compound; space group; case; functional; remark; result
MnFeSe2; P-4m2; -1.5% uniaxial strain along [001]; rev-vdW-DF2; -; "near-Fermi-level density of states (DOS, window half-width ≈ 0.2 eV) 0.885 states/eV per atom; avg. Fermi velocity v_F 2.327 10⁵ m/s; spin polarization ratio near the Fermi energy 4.90 %; maximum local spin moment 1.587 μB; E_strained − E_unstrained 0.563 meV atom⁻¹; uniaxial stress σ (positive in tension) -0.635 GPa"
C12H12N2S2; P-1; -; DSH; -; theoretical E_g 4.94 eV
SrLaZn₂Si₂; P3̄m1; -; BLYP; -; near-Fermi-level density of states (DOS, window half-width ≈ 0.2 eV) 0.406 states/eV per atom
C₄H₆N₂Te₂Ge; Pmmn; -; r2SCAN+D3(BJ); -; "lattice parameter a 8.120 Å; unit-cell parameter b 11.07 Å; cell parameter along the c axis 5.487 Å; crystal density 2.761 g/cm^3; mean nearest-neighbour (NN) spacing 1.279 Å; min. Ge–1NN distance 1.866 Å"
Lu2AsTe; P-6m2; -; PBEsol; -; "near-Fermi-level density of states (DOS, window half-width ≈ 0.4 eV) 0.391 states/eV per atom; highest Gamma-point phonon wavenumber of the calculated cell 196.4 cm^-1; E − E(P63/mmc ordering) 109.9 meV atom⁻¹"
Ba₂CaTaSe₆; C2/m; -; OFR2; doubtful: it includes the strain energy of another functional's geometry; heat of formation -1.50 eV/atom
ZrGeSi₄N₈; I4̄; -; BEEF-vdW; doubtful; hole effective mass (harmonic mean over directions) 2.073 m0
C₄H₁₄Cl₂CoN₂O₆; P2₁/c; -; PBEsol; -; softest optical mode frequency at q = 0 (negative if unstable) 51.12 cm^-1
Pt₄CoAl₅; P4/mmm; +3% shear strain between [001] and [100]; HSE06; -; "near-Fermi-level density of states (DOS, window half-width ≈ 0.2 eV) 0.257 states/eV per atom; spin polarization ratio near the Fermi energy 2.07 %; maximum local spin moment 1.449 μB"
AlPd₃; Pm3̄m; -; HSE06; -; theoretical E_g 0.00 eV
Zn₄SSe₃; Amm2; -1% uniaxial strain along [010]; AM05; -; electron effective mass 0.12 m0
LaHfSbO₆; P312; -; MS1; -; median ħω of optical transitions 9.133 eV